Simulation summary

## NaLi2BaYCd2Sb4 (space group P21/m), temperature: 300
Boltzmann equation in PET-MAD, on a structure that the potential relaxed and DFT didn't results
average κL at 300 K (MLIP, BTE): 1.56 W/(m·K)
lattice thermal conductivity along the most conductive direction at 300 K from the Boltzmann transport equation with a machine-learned potential: 1.84 W/(m·K)
LTC in the most thermally resistive direction at 300 K from the phonon Boltzmann equation with MLIP force constants: 1.37 W/(m·K)
ratio of largest to smallest principal lattice thermal conductivity at 300 K from the phonon Boltzmann equation with a machine-learnt potential: 1.34
average isotopically pure lattice thermal conductivity at 300 K (BTE, machine-learning potential): 1.57 W/(m·K)
mean ratio of phonon linewidth to phonon frequency at 300 K from the Boltzmann equation with MLIP force constants: 2.68 %

## ordered AuIn0.5Ga0.5Te2 (space group I222, orthorhombic), temperature: 300
Boltzmann equation in PET-MAD, on a structure that the potential relaxed and DFT didn't results
average κL at 300 K (MLIP, BTE): 1.07 W/(m·K)
lattice thermal conductivity along the most conductive direction at 300 K from the Boltzmann transport equation with a machine-learned potential: 1.60 W/(m·K)
LTC in the most thermally resistive direction at 300 K from the phonon Boltzmann equation with MLIP force constants: 0.31 W/(m·K)
ratio of largest to smallest principal lattice thermal conductivity at 300 K from the phonon Boltzmann equation with a machine-learnt potential: 5.19
average isotopically pure lattice thermal conductivity at 300 K (BTE, machine-learning potential): 1.08 W/(m·K)
mean ratio of phonon linewidth to phonon frequency at 300 K from the Boltzmann equation with MLIP force constants: 3.53 %

## K5Na2LiSi8 (space group P21), temperature: 300
Boltzmann equation in PET-MAD, on a structure that the potential relaxed and DFT didn't results
average κL at 300 K (MLIP, BTE): 0.40 W/(m·K)
lattice thermal conductivity along the most conductive direction at 300 K from the Boltzmann transport equation with a machine-learned potential: 0.48 W/(m·K)
LTC in the most thermally resistive direction at 300 K from the phonon Boltzmann equation with MLIP force constants: 0.34 W/(m·K)
ratio of largest to smallest principal lattice thermal conductivity at 300 K from the phonon Boltzmann equation with a machine-learnt potential: 1.42
average isotopically pure lattice thermal conductivity at 300 K (BTE, machine-learning potential): 0.40 W/(m·K)
mean ratio of phonon linewidth to phonon frequency at 300 K from the Boltzmann equation with MLIP force constants: 5.80 %

## C3 Ca1 K3 N6 Na1 (space group R-3m, rhombohedral), temperature: 300
Boltzmann equation in PET-MAD, on a structure that the potential relaxed and DFT didn't results
average κL at 300 K (MLIP, BTE): 1.50 W/(m·K)
lattice thermal conductivity along the most conductive direction at 300 K from the Boltzmann transport equation with a machine-learned potential: 1.53 W/(m·K)
LTC in the most thermally resistive direction at 300 K from the phonon Boltzmann equation with MLIP force constants: 1.43 W/(m·K)
ratio of largest to smallest principal lattice thermal conductivity at 300 K from the phonon Boltzmann equation with a machine-learnt potential: 1.07
average isotopically pure lattice thermal conductivity at 300 K (BTE, machine-learning potential): 1.50 W/(m·K)
mean ratio of phonon linewidth to phonon frequency at 300 K from the Boltzmann equation with MLIP force constants: 5.64 %

## Zn2GaNbN4 (space group I-42m), temperature: 300
Boltzmann equation in PET-MAD, on a structure that the potential relaxed and DFT didn't results
average κL at 300 K (MLIP, BTE): 61.72 W/(m·K)
lattice thermal conductivity along the most conductive direction at 300 K from the Boltzmann transport equation with a machine-learned potential: 65.13 W/(m·K)
LTC in the most thermally resistive direction at 300 K from the phonon Boltzmann equation with MLIP force constants: 54.90 W/(m·K)
ratio of largest to smallest principal lattice thermal conductivity at 300 K from the phonon Boltzmann equation with a machine-learnt potential: 1.19
average isotopically pure lattice thermal conductivity at 300 K (BTE, machine-learning potential): 67.77 W/(m·K)
mean ratio of phonon linewidth to phonon frequency at 300 K from the Boltzmann equation with MLIP force constants: 0.55 %

## lithium cuprate (space group Immm, orthorhombic), temperature: 300
Boltzmann equation in PET-OMat, on a structure that the potential relaxed and DFT didn't results
average κL at 300 K (MLIP, BTE): 16.03 W/(m·K)
lattice thermal conductivity along the most conductive direction at 300 K from the Boltzmann transport equation with a machine-learned potential: 22.64 W/(m·K)
LTC in the most thermally resistive direction at 300 K from the phonon Boltzmann equation with MLIP force constants: 11.82 W/(m·K)
ratio of largest to smallest principal lattice thermal conductivity at 300 K from the phonon Boltzmann equation with a machine-learnt potential: 1.91
average isotopically pure lattice thermal conductivity at 300 K (BTE, machine-learning potential): 16.44 W/(m·K)
mean ratio of phonon linewidth to phonon frequency at 300 K from the Boltzmann equation with MLIP force constants: 1.90 %

## Co1 Ge1 Na1 O4 (space group P21/m, monoclinic), temperature: 300
Boltzmann equation in PET-MAD, on a structure that the potential relaxed and DFT didn't results
average κL at 300 K (MLIP, BTE): 14.63 W/(m·K)
lattice thermal conductivity along the most conductive direction at 300 K from the Boltzmann transport equation with a machine-learned potential: 20.98 W/(m·K)
LTC in the most thermally resistive direction at 300 K from the phonon Boltzmann equation with MLIP force constants: 3.73 W/(m·K)
ratio of largest to smallest principal lattice thermal conductivity at 300 K from the phonon Boltzmann equation with a machine-learnt potential: 5.63
average isotopically pure lattice thermal conductivity at 300 K (BTE, machine-learning potential): 14.90 W/(m·K)
mean ratio of phonon linewidth to phonon frequency at 300 K from the Boltzmann equation with MLIP force constants: 1.08 %

## Al1 Mg1 Sb1 Te1 (space group R3m, rhombohedral), temperature: 300
Boltzmann equation in PET-MAD, on a structure that the potential relaxed and DFT didn't results
average κL at 300 K (MLIP, BTE): 18.63 W/(m·K)
lattice thermal conductivity along the most conductive direction at 300 K from the Boltzmann transport equation with a machine-learned potential: 20.75 W/(m·K)
LTC in the most thermally resistive direction at 300 K from the phonon Boltzmann equation with MLIP force constants: 14.38 W/(m·K)
ratio of largest to smallest principal lattice thermal conductivity at 300 K from the phonon Boltzmann equation with a machine-learnt potential: 1.44
average isotopically pure lattice thermal conductivity at 300 K (BTE, machine-learning potential): 19.67 W/(m·K)
mean ratio of phonon linewidth to phonon frequency at 300 K from the Boltzmann equation with MLIP force constants: 0.45 %

## Cu2 Mg1 O4 Pt1 (space group P2/c, monoclinic), temperature: 300
Boltzmann equation in PET-MAD, on a structure that the potential relaxed and DFT didn't results
average κL at 300 K (MLIP, BTE): 23.02 W/(m·K)
lattice thermal conductivity along the most conductive direction at 300 K from the Boltzmann transport equation with a machine-learned potential: 33.18 W/(m·K)
LTC in the most thermally resistive direction at 300 K from the phonon Boltzmann equation with MLIP force constants: 15.09 W/(m·K)
ratio of largest to smallest principal lattice thermal conductivity at 300 K from the phonon Boltzmann equation with a machine-learnt potential: 2.20
average isotopically pure lattice thermal conductivity at 300 K (BTE, machine-learning potential): 23.65 W/(m·K)
mean ratio of phonon linewidth to phonon frequency at 300 K from the Boltzmann equation with MLIP force constants: 0.91 %

## CsBe2I5 (space group P31m), temperature: 300
Boltzmann equation in PET-MAD, on a structure that the potential relaxed and DFT didn't results
average κL at 300 K (MLIP, BTE): 0.52 W/(m·K)
lattice thermal conductivity along the most conductive direction at 300 K from the Boltzmann transport equation with a machine-learned potential: 0.68 W/(m·K)
LTC in the most thermally resistive direction at 300 K from the phonon Boltzmann equation with MLIP force constants: 0.21 W/(m·K)
ratio of largest to smallest principal lattice thermal conductivity at 300 K from the phonon Boltzmann equation with a machine-learnt potential: 3.16
average isotopically pure lattice thermal conductivity at 300 K (BTE, machine-learning potential): 0.52 W/(m·K)
mean ratio of phonon linewidth to phonon frequency at 300 K from the Boltzmann equation with MLIP force constants: 4.10 %

## SrCaO2 (space group R-3m), temperature: 300
Boltzmann equation in PET-MAD, on a structure that the potential relaxed and DFT didn't results
average κL at 300 K (MLIP, BTE): 8.16 W/(m·K)
lattice thermal conductivity along the most conductive direction at 300 K from the Boltzmann transport equation with a machine-learned potential: 8.35 W/(m·K)
LTC in the most thermally resistive direction at 300 K from the phonon Boltzmann equation with MLIP force constants: 7.80 W/(m·K)
ratio of largest to smallest principal lattice thermal conductivity at 300 K from the phonon Boltzmann equation with a machine-learnt potential: 1.07
average isotopically pure lattice thermal conductivity at 300 K (BTE, machine-learning potential): 8.21 W/(m·K)
mean ratio of phonon linewidth to phonon frequency at 300 K from the Boltzmann equation with MLIP force constants: 2.58 %

## La1 O2 P2 Y1 Zn2 (space group R3m, rhombohedral), temperature: 300
Boltzmann equation in PET-MAD, on a structure that the potential relaxed and DFT didn't results
average κL at 300 K (MLIP, BTE): 6.54 W/(m·K)
lattice thermal conductivity along the most conductive direction at 300 K from the Boltzmann transport equation with a machine-learned potential: 8.00 W/(m·K)
LTC in the most thermally resistive direction at 300 K from the phonon Boltzmann equation with MLIP force constants: 3.62 W/(m·K)
ratio of largest to smallest principal lattice thermal conductivity at 300 K from the phonon Boltzmann equation with a machine-learnt potential: 2.21
average isotopically pure lattice thermal conductivity at 300 K (BTE, machine-learning potential): 6.69 W/(m·K)
mean ratio of phonon linewidth to phonon frequency at 300 K from the Boltzmann equation with MLIP force constants: 2.32 %

## lanthanum vanadate (space group I41/amd, tetragonal), temperature: 300
Boltzmann equation in PET-MAD, on a structure that the potential relaxed and DFT didn't results
average κL at 300 K (MLIP, BTE): 6.55 W/(m·K)
lattice thermal conductivity along the most conductive direction at 300 K from the Boltzmann transport equation with a machine-learned potential: 8.82 W/(m·K)
LTC in the most thermally resistive direction at 300 K from the phonon Boltzmann equation with MLIP force constants: 5.41 W/(m·K)
ratio of largest to smallest principal lattice thermal conductivity at 300 K from the phonon Boltzmann equation with a machine-learnt potential: 1.63
average isotopically pure lattice thermal conductivity at 300 K (BTE, machine-learning potential): 6.56 W/(m·K)
mean ratio of phonon linewidth to phonon frequency at 300 K from the Boltzmann equation with MLIP force constants: 2.06 %

## Bi4 Pd1 Pt7 Sb4 Sc8 (space group F-43m, cubic), temperature: 300, grain: 50
Boltzmann equation in PET-MAD, on a structure that the potential relaxed and DFT didn't results
average κL at 300 K (MLIP, BTE): 6.63 W/(m·K)
lattice thermal conductivity along the most conductive direction at 300 K from the Boltzmann transport equation with a machine-learned potential: 6.63 W/(m·K)
LTC in the most thermally resistive direction at 300 K from the phonon Boltzmann equation with MLIP force constants: 6.63 W/(m·K)
ratio of largest to smallest principal lattice thermal conductivity at 300 K from the phonon Boltzmann equation with a machine-learnt potential: 1.00
average isotopically pure lattice thermal conductivity at 300 K (BTE, machine-learning potential): 6.66 W/(m·K)
mean ratio of phonon linewidth to phonon frequency at 300 K from the Boltzmann equation with MLIP force constants: 0.63 %

## ordered Mg0.375Zn0.625O (space group Pmc21, orthorhombic), temperature: 300
Boltzmann equation in PET-MAD, on a structure that the potential relaxed and DFT didn't results
average κL at 300 K (MLIP, BTE): 19.72 W/(m·K)
lattice thermal conductivity along the most conductive direction at 300 K from the Boltzmann transport equation with a machine-learned potential: 26.74 W/(m·K)
LTC in the most thermally resistive direction at 300 K from the phonon Boltzmann equation with MLIP force constants: 13.01 W/(m·K)
ratio of largest to smallest principal lattice thermal conductivity at 300 K from the phonon Boltzmann equation with a machine-learnt potential: 2.06
average isotopically pure lattice thermal conductivity at 300 K (BTE, machine-learning potential): 21.13 W/(m·K)
mean ratio of phonon linewidth to phonon frequency at 300 K from the Boltzmann equation with MLIP force constants: 0.69 %

## TlCoAsO4 (space group P21), temperature: 300
Boltzmann equation in PET-OMat, on a structure that the potential relaxed and DFT didn't results
average κL at 300 K (MLIP, BTE): 0.54 W/(m·K)
lattice thermal conductivity along the most conductive direction at 300 K from the Boltzmann transport equation with a machine-learned potential: 0.73 W/(m·K)
LTC in the most thermally resistive direction at 300 K from the phonon Boltzmann equation with MLIP force constants: 0.39 W/(m·K)
ratio of largest to smallest principal lattice thermal conductivity at 300 K from the phonon Boltzmann equation with a machine-learnt potential: 1.89
average isotopically pure lattice thermal conductivity at 300 K (BTE, machine-learning potential): 0.54 W/(m·K)
mean ratio of phonon linewidth to phonon frequency at 300 K from the Boltzmann equation with MLIP force constants: 7.19 %

## MgO (space group Fm-3m), temperature: 300
Boltzmann equation in PET-OMat, on a structure that the potential relaxed and DFT didn't results
average κL at 300 K (MLIP, BTE): 44.90 W/(m·K)
lattice thermal conductivity along the most conductive direction at 300 K from the Boltzmann transport equation with a machine-learned potential: 44.90 W/(m·K)
LTC in the most thermally resistive direction at 300 K from the phonon Boltzmann equation with MLIP force constants: 44.90 W/(m·K)
ratio of largest to smallest principal lattice thermal conductivity at 300 K from the phonon Boltzmann equation with a machine-learnt potential: 1.00
average isotopically pure lattice thermal conductivity at 300 K (BTE, machine-learning potential): 49.66 W/(m·K)
mean ratio of phonon linewidth to phonon frequency at 300 K from the Boltzmann equation with MLIP force constants: 0.93 %
lab value: thermal conductivity 40 W/(m K) (ceramic, 298 K, approximate typical value, dense, fine-grained)

## MgAgP (space group F-43m), temperature: 300
Boltzmann equation in PET-MAD, on a structure that the potential relaxed and DFT didn't results
average κL at 300 K (MLIP, BTE): 4.37 W/(m·K)
lattice thermal conductivity along the most conductive direction at 300 K from the Boltzmann transport equation with a machine-learned potential: 4.37 W/(m·K)
LTC in the most thermally resistive direction at 300 K from the phonon Boltzmann equation with MLIP force constants: 4.37 W/(m·K)
ratio of largest to smallest principal lattice thermal conductivity at 300 K from the phonon Boltzmann equation with a machine-learnt potential: 1.00
average isotopically pure lattice thermal conductivity at 300 K (BTE, machine-learning potential): 4.40 W/(m·K)
mean ratio of phonon linewidth to phonon frequency at 300 K from the Boltzmann equation with MLIP force constants: 3.81 %

## CaGa2AlON3 (space group P3m1), temperature: 300
Boltzmann equation in PET-MAD, on a structure that the potential relaxed and DFT didn't results
average κL at 300 K (MLIP, BTE): 44.85 W/(m·K)
lattice thermal conductivity along the most conductive direction at 300 K from the Boltzmann transport equation with a machine-learned potential: 54.05 W/(m·K)
LTC in the most thermally resistive direction at 300 K from the phonon Boltzmann equation with MLIP force constants: 26.46 W/(m·K)
ratio of largest to smallest principal lattice thermal conductivity at 300 K from the phonon Boltzmann equation with a machine-learnt potential: 2.04
average isotopically pure lattice thermal conductivity at 300 K (BTE, machine-learning potential): 47.23 W/(m·K)
mean ratio of phonon linewidth to phonon frequency at 300 K from the Boltzmann equation with MLIP force constants: 0.50 %

## Au2 B6 Cr1 Hg1 P12 Re2 (space group P-62m, hexagonal), temperature: 300
Boltzmann equation in PET-MAD, on a structure that the potential relaxed and DFT didn't results
average κL at 300 K (MLIP, BTE): 22.05 W/(m·K)
lattice thermal conductivity along the most conductive direction at 300 K from the Boltzmann transport equation with a machine-learned potential: 22.62 W/(m·K)
LTC in the most thermally resistive direction at 300 K from the phonon Boltzmann equation with MLIP force constants: 20.90 W/(m·K)
ratio of largest to smallest principal lattice thermal conductivity at 300 K from the phonon Boltzmann equation with a machine-learnt potential: 1.08
average isotopically pure lattice thermal conductivity at 300 K (BTE, machine-learning potential): 23.06 W/(m·K)
mean ratio of phonon linewidth to phonon frequency at 300 K from the Boltzmann equation with MLIP force constants: 0.46 %

## ordered Rb0.5K0.5GaO2 (space group Pbca, orthorhombic), temperature: 300
Boltzmann equation in PET-MAD, on a structure that the potential relaxed and DFT didn't results
average κL at 300 K (MLIP, BTE): 1.15 W/(m·K)
lattice thermal conductivity along the most conductive direction at 300 K from the Boltzmann transport equation with a machine-learned potential: 1.47 W/(m·K)
LTC in the most thermally resistive direction at 300 K from the phonon Boltzmann equation with MLIP force constants: 0.88 W/(m·K)
ratio of largest to smallest principal lattice thermal conductivity at 300 K from the phonon Boltzmann equation with a machine-learnt potential: 1.67
average isotopically pure lattice thermal conductivity at 300 K (BTE, machine-learning potential): 1.15 W/(m·K)
mean ratio of phonon linewidth to phonon frequency at 300 K from the Boltzmann equation with MLIP force constants: 5.90 %

## Ba1 Mg1 Ni1 O6 Pt1 (space group P-31m, trigonal), temperature: 300
Boltzmann equation in PET-MAD, on a structure that the potential relaxed and DFT didn't results
average κL at 300 K (MLIP, BTE): 10.53 W/(m·K)
lattice thermal conductivity along the most conductive direction at 300 K from the Boltzmann transport equation with a machine-learned potential: 14.13 W/(m·K)
LTC in the most thermally resistive direction at 300 K from the phonon Boltzmann equation with MLIP force constants: 3.34 W/(m·K)
ratio of largest to smallest principal lattice thermal conductivity at 300 K from the phonon Boltzmann equation with a machine-learnt potential: 4.23
average isotopically pure lattice thermal conductivity at 300 K (BTE, machine-learning potential): 11.20 W/(m·K)
mean ratio of phonon linewidth to phonon frequency at 300 K from the Boltzmann equation with MLIP force constants: 0.85 %

## Mg1 P2 (space group I4122, tetragonal), temperature: 300
Boltzmann equation in PET-MAD, on a structure that the potential relaxed and DFT didn't results
average κL at 300 K (MLIP, BTE): 10.73 W/(m·K)
lattice thermal conductivity along the most conductive direction at 300 K from the Boltzmann transport equation with a machine-learned potential: 15.04 W/(m·K)
LTC in the most thermally resistive direction at 300 K from the phonon Boltzmann equation with MLIP force constants: 8.58 W/(m·K)
ratio of largest to smallest principal lattice thermal conductivity at 300 K from the phonon Boltzmann equation with a machine-learnt potential: 1.75
average isotopically pure lattice thermal conductivity at 300 K (BTE, machine-learning potential): 10.90 W/(m·K)
mean ratio of phonon linewidth to phonon frequency at 300 K from the Boltzmann equation with MLIP force constants: 0.99 %

## Cu3 S4 V1 (space group P-43m, cubic), temperature: 300, grain: 50
Boltzmann equation in PET-MAD, on a structure that the potential relaxed and DFT didn't results
average κL at 300 K (MLIP, BTE): 8.15 W/(m·K)
lattice thermal conductivity along the most conductive direction at 300 K from the Boltzmann transport equation with a machine-learned potential: 8.15 W/(m·K)
LTC in the most thermally resistive direction at 300 K from the phonon Boltzmann equation with MLIP force constants: 8.15 W/(m·K)
ratio of largest to smallest principal lattice thermal conductivity at 300 K from the phonon Boltzmann equation with a machine-learnt potential: 1.00
average isotopically pure lattice thermal conductivity at 300 K (BTE, machine-learning potential): 8.23 W/(m·K)
mean ratio of phonon linewidth to phonon frequency at 300 K from the Boltzmann equation with MLIP force constants: 1.78 %

## B2 Ge2 Mg1 O12 Zr2 (space group R-3, rhombohedral), temperature: 300
Boltzmann equation in PET-MAD, on a structure that the potential relaxed and DFT didn't results
average κL at 300 K (MLIP, BTE): 7.45 W/(m·K)
lattice thermal conductivity along the most conductive direction at 300 K from the Boltzmann transport equation with a machine-learned potential: 9.30 W/(m·K)
LTC in the most thermally resistive direction at 300 K from the phonon Boltzmann equation with MLIP force constants: 3.75 W/(m·K)
ratio of largest to smallest principal lattice thermal conductivity at 300 K from the phonon Boltzmann equation with a machine-learnt potential: 2.48
average isotopically pure lattice thermal conductivity at 300 K (BTE, machine-learning potential): 7.61 W/(m·K)
mean ratio of phonon linewidth to phonon frequency at 300 K from the Boltzmann equation with MLIP force constants: 1.27 %

## ordered K0.75Li0.25Si (space group Pnma, orthorhombic), temperature: 300
Boltzmann equation in PET-MAD, on a structure that the potential relaxed and DFT didn't results
average κL at 300 K (MLIP, BTE): 0.60 W/(m·K)
lattice thermal conductivity along the most conductive direction at 300 K from the Boltzmann transport equation with a machine-learned potential: 0.69 W/(m·K)
LTC in the most thermally resistive direction at 300 K from the phonon Boltzmann equation with MLIP force constants: 0.48 W/(m·K)
ratio of largest to smallest principal lattice thermal conductivity at 300 K from the phonon Boltzmann equation with a machine-learnt potential: 1.44
average isotopically pure lattice thermal conductivity at 300 K (BTE, machine-learning potential): 0.61 W/(m·K)
mean ratio of phonon linewidth to phonon frequency at 300 K from the Boltzmann equation with MLIP force constants: 4.30 %

## Ba7 Mn6 O20 Pb1 (space group Cm, monoclinic), temperature: 300
Boltzmann equation in PET-OMat, on a structure that the potential relaxed and DFT didn't results
average κL at 300 K (MLIP, BTE): 1.16 W/(m·K)
lattice thermal conductivity along the most conductive direction at 300 K from the Boltzmann transport equation with a machine-learned potential: 1.47 W/(m·K)
LTC in the most thermally resistive direction at 300 K from the phonon Boltzmann equation with MLIP force constants: 0.76 W/(m·K)
ratio of largest to smallest principal lattice thermal conductivity at 300 K from the phonon Boltzmann equation with a machine-learnt potential: 1.93
average isotopically pure lattice thermal conductivity at 300 K (BTE, machine-learning potential): 1.16 W/(m·K)
mean ratio of phonon linewidth to phonon frequency at 300 K from the Boltzmann equation with MLIP force constants: 3.71 %

## barium nickelate (space group P63/mmc, hexagonal), temperature: 300, grain: 50
Boltzmann equation in PET-MAD, on a structure that the potential relaxed and DFT didn't results
average κL at 300 K (MLIP, BTE): 16.72 W/(m·K)
lattice thermal conductivity along the most conductive direction at 300 K from the Boltzmann transport equation with a machine-learned potential: 43.89 W/(m·K)
LTC in the most thermally resistive direction at 300 K from the phonon Boltzmann equation with MLIP force constants: 3.13 W/(m·K)
ratio of largest to smallest principal lattice thermal conductivity at 300 K from the phonon Boltzmann equation with a machine-learnt potential: 14.00
average isotopically pure lattice thermal conductivity at 300 K (BTE, machine-learning potential): 17.79 W/(m·K)
mean ratio of phonon linewidth to phonon frequency at 300 K from the Boltzmann equation with MLIP force constants: 1.41 %

## αII-vanadyl phosphate, temperature: 300
Boltzmann equation in PET-MAD, on a structure that the potential relaxed and DFT didn't results
average κL at 300 K (MLIP, BTE): 8.04 W/(m·K)
lattice thermal conductivity along the most conductive direction at 300 K from the Boltzmann transport equation with a machine-learned potential: 10.80 W/(m·K)
LTC in the most thermally resistive direction at 300 K from the phonon Boltzmann equation with MLIP force constants: 2.52 W/(m·K)
ratio of largest to smallest principal lattice thermal conductivity at 300 K from the phonon Boltzmann equation with a machine-learnt potential: 4.28
average isotopically pure lattice thermal conductivity at 300 K (BTE, machine-learning potential): 8.05 W/(m·K)
mean ratio of phonon linewidth to phonon frequency at 300 K from the Boltzmann equation with MLIP force constants: 1.74 %

## ordered Na1.5Li1.5AlH6 (space group Ia-3d, cubic), temperature: 300
Boltzmann equation in PET-MAD, on a structure that the potential relaxed and DFT didn't results
average κL at 300 K (MLIP, BTE): 3.17 W/(m·K)
lattice thermal conductivity along the most conductive direction at 300 K from the Boltzmann transport equation with a machine-learned potential: 3.17 W/(m·K)
LTC in the most thermally resistive direction at 300 K from the phonon Boltzmann equation with MLIP force constants: 3.17 W/(m·K)
ratio of largest to smallest principal lattice thermal conductivity at 300 K from the phonon Boltzmann equation with a machine-learnt potential: 1.00
average isotopically pure lattice thermal conductivity at 300 K (BTE, machine-learning potential): 3.17 W/(m·K)
mean ratio of phonon linewidth to phonon frequency at 300 K from the Boltzmann equation with MLIP force constants: 4.34 %

## manganese aluminate (space group Fd-3m, cubic), temperature: 300
Boltzmann equation in PET-OMat, on a structure that the potential relaxed and DFT didn't results
average κL at 300 K (MLIP, BTE): 13.06 W/(m·K)
lattice thermal conductivity along the most conductive direction at 300 K from the Boltzmann transport equation with a machine-learned potential: 13.06 W/(m·K)
LTC in the most thermally resistive direction at 300 K from the phonon Boltzmann equation with MLIP force constants: 13.06 W/(m·K)
ratio of largest to smallest principal lattice thermal conductivity at 300 K from the phonon Boltzmann equation with a machine-learnt potential: 1.00
average isotopically pure lattice thermal conductivity at 300 K (BTE, machine-learning potential): 13.06 W/(m·K)
mean ratio of phonon linewidth to phonon frequency at 300 K from the Boltzmann equation with MLIP force constants: 1.60 %

## Mg4 O5 V1 (space group R-3m, rhombohedral), temperature: 300
Boltzmann equation in PET-OMat, on a structure that the potential relaxed and DFT didn't results
remark: without scattering by spins
average κL at 300 K (MLIP, BTE): 20.33 W/(m·K)
lattice thermal conductivity along the most conductive direction at 300 K from the Boltzmann transport equation with a machine-learned potential: 22.77 W/(m·K)
LTC in the most thermally resistive direction at 300 K from the phonon Boltzmann equation with MLIP force constants: 15.47 W/(m·K)
ratio of largest to smallest principal lattice thermal conductivity at 300 K from the phonon Boltzmann equation with a machine-learnt potential: 1.47
average isotopically pure lattice thermal conductivity at 300 K (BTE, machine-learning potential): 21.68 W/(m·K)
a-axis lattice thermal conductivity at 300 K (BTE, machine-learned potential): 22.77 W/(m·K)